First-principles data

La2YScO6 (Amm2), at 5 GPa by PBEsol -> longest distance from La to its first shell of neighbours 2.579 Å, change in volume -3.333 %
LaBi2 (Cmce, #64) by PBEsol -> longest distance from La to its first shell of neighbours 3.523 Å